Simulation summary

| crystal | space group | system | theory | remark | result |
|---|---|---|---|---|---|
| bromellite (beryllia) | - | carbon substituting for beryllium (CBe), C relaxed into a vacancy–C_i-like complex with q = -2, phonon–electron scattering omitted, directional avg. | HSE06 (partly with r2SCAN force constants) + T-matrix and Boltzmann transport | the same calculation in r2SCAN missed its lab check on dopants that give free carriers; the defect's scattering is probably a little low | threshold defect concentration (10% decrease in lattice thermal conductivity κ_lat, 300 K) 3.9e+18 cm⁻³; threshold defect concentration (50% decrease in lattice thermal conductivity κ_lat, 300 K) 4.3e+19 cm⁻³ |
| wurtzite aluminum nitride | No. 186 | ruthenium substituting for aluminum (RuAl), q = -2, S = 3/2, without phonon–carrier scattering, orientational average | PBEsol (partly with r2SCAN force constants) + T-matrix and Boltzmann transport | the same calculation in r2SCAN missed its lab check on dopants that give free carriers; the defect's scattering is probably a little low; leaves out scattering by the defect's spin or reorientation | threshold defect concentration (10% decrease in lattice thermal conductivity κ_lat, 300 K) 2.1e+18 cm⁻³; threshold defect concentration (50% decrease in lattice thermal conductivity κ_lat, 300 K) 3.4e+19 cm⁻³ |
| B4 zinc(II) oxide | - | boron substituting for oxygen (BO), B relaxed into a vacancy–B_i-like complex with q = +3, phonon–electron scattering omitted, directional avg. | r2SCAN + T-matrix and Boltzmann transport | this method missed its lab check on dopants that give free carriers; the defect's scattering is probably a little low | threshold defect concentration (10% decrease in lattice thermal conductivity κ_lat, 300 K) 3.5e+18 cm⁻³; threshold defect concentration (50% decrease in lattice thermal conductivity κ_lat, 300 K) 5.1e+19 cm⁻³ |
| 3C-silicon carbide | No. 216 | manganese substituting for silicon (MnSi), uncharged, 3 unpaired e⁻ | r2SCAN + T-matrix and Boltzmann transport | this method missed its lab check; leaves out scattering by the defect's spin or reorientation; rough, as its electronic state depends on the k-points; rough, as an atom is too loosely held to be harmonic; sensitive to a small gap between the defect's levels | threshold defect concentration (10% decrease in lattice thermal conductivity κ_lat, 300 K) 1.4e+17 cm⁻³; threshold defect concentration (50% decrease in lattice thermal conductivity κ_lat, 300 K) 7.7e+18 cm⁻³ |
| ZnTe | F-43m | Sn on Te's site, charge -2, no free-carrier scattering | r2SCAN + T-matrix and Boltzmann transport | this method missed its lab check on dopants that give free carriers; the defect's scattering is probably a little low; the change in the bonds probably reaches beyond the atoms calculated | threshold defect concentration (10% decrease in lattice thermal conductivity κ_lat, 300 K) 3e+19 cm⁻³; threshold defect concentration (50% decrease in lattice thermal conductivity κ_lat, 300 K) 4.4e+20 cm⁻³ |
| α-aluminium oxide | No. 167 | tantalum substituting for aluminum (TaAl), neutral defect with 2 unpaired electrons, directionally averaged | HSE06 (partly with r2SCAN force constants) + T-matrix and Boltzmann transport | the same calculation in r2SCAN missed its lab check; leaves out scattering by the defect's spin or reorientation; may not be converged in the phonon mesh; the force constants are rough | threshold defect concentration (10% decrease in lattice thermal conductivity κ_lat, 300 K) 1.2e+19 cm⁻³; threshold defect concentration (50% decrease in lattice thermal conductivity κ_lat, 300 K) 2.2e+20 cm⁻³ |
| β-gallia | No. 12 | carbon interstitial (C_i), q = +4, without phonon-carrier scattering, orientational average | PBEsol (partly with r2SCAN force constants) + T-matrix and Boltzmann transport | the same calculation in r2SCAN missed its lab check on dopants that give free carriers; the defect's scattering is probably a little low; rough, as a distortion around the defect is nearly unstable | threshold defect concentration (10% decrease in lattice thermal conductivity κ_lat, 300 K) 7.1e+18 cm⁻³; threshold defect concentration (50% decrease in lattice thermal conductivity κ_lat, 300 K) 1.1e+20 cm⁻³ |
| cubic boron arsenide | - | silicon interstitial (Si_i), neutral charge state | r2SCAN + T-matrix and Boltzmann transport | this method missed its lab check; its structure depends on the supercell's size | threshold defect concentration (10% decrease in lattice thermal conductivity κ_lat, 300 K) 3.4e+17 cm⁻³; threshold defect concentration (50% decrease in lattice thermal conductivity κ_lat, 300 K) 3.4e+18 cm⁻³ |
| magnesia | No. 225 | hafnium substituting for magnesium (HfMg), +1 charge state with 1 unpaired e⁻, excluding scattering by free carriers | PBEsol (partly with r2SCAN force constants) + T-matrix and Boltzmann transport | the same calculation in r2SCAN missed its lab check on dopants that give free carriers; the defect's scattering is probably a little low; leaves out scattering by the defect's spin or reorientation; the force constants are rough; sensitive to a small gap between the defect's levels | threshold defect concentration (10% decrease in lattice thermal conductivity κ_lat, 300 K) 9.6e+18 cm⁻³; threshold defect concentration (50% decrease in lattice thermal conductivity κ_lat, 300 K) 1.5e+20 cm⁻³ |
| diamond (carbon) | - | substitutional tellurium atom (TeC), +1 charge state with 1 unpaired e⁻, excluding scattering by free carriers | HSE06 (partly with r2SCAN force constants) + T-matrix and Boltzmann transport | the same calculation in r2SCAN missed its lab check on dopants that give free carriers; leaves out scattering by the defect's spin or reorientation; from a small supercell, whose images affect the defect strongly | threshold defect concentration (10% decrease in lattice thermal conductivity κ_lat, 300 K) 5.8e+17 cm⁻³; threshold defect concentration (50% decrease in lattice thermal conductivity κ_lat, 300 K) 9.1e+18 cm⁻³ |
| α-gallium(III) nitride | - | arsenic interstitial (As_i), q = +3, without phonon-carrier scattering, orientational average | HSE06 (partly with r2SCAN force constants) + T-matrix and Boltzmann transport | the same calculation in r2SCAN missed its lab check on dopants that give free carriers; the defect's scattering is probably a little low | threshold defect concentration (10% decrease in lattice thermal conductivity κ_lat, 300 K) 2.8e+18 cm⁻³; threshold defect concentration (50% decrease in lattice thermal conductivity κ_lat, 300 K) 4e+19 cm⁻³ |
| monoclinic ZrO2 | P21/c | H on O's site, threefold O site, charge -1, no free-carrier scattering, averaged over directions | HSE06 (partly with r2SCAN force constants) + T-matrix and Boltzmann transport | the same calculation in r2SCAN missed its lab check on dopants that give free carriers; the defect's scattering is probably a little low; the change in the bonds probably reaches beyond the atoms calculated; the host's anharmonic force constants fit less well than usual | threshold defect concentration (10% decrease in lattice thermal conductivity κ_lat, 300 K) 6.4e+19 cm⁻³ |